Computed values

At the r2SCAN+rVV10 level, WHfS3Te (P3m1) (pressurized to 1 GPa) shows a density of states within about 0.2 eV of the Fermi level of 0.390 states/eV per atom.

According to r²SCAN, a sheet of TaMoSeTe3 (+1% uniaxial strain in its plane, at right angles to a shortest lattice vector) (remark: doubtful) has a work function of 5.07 eV.